DFT results

compound	space group	theory	remark	energy relative to the Imma phase (form 1) [meV/atom]
tetragonal Li2CoNiO4	I-4m2	r²SCAN	doubtful: it includes the strain energy of another functional's geometry	107.6
cubic Ge2SiN4	Fd-3m	GGA-PBE	doubtful: it includes the strain energy of another functional's geometry	95.86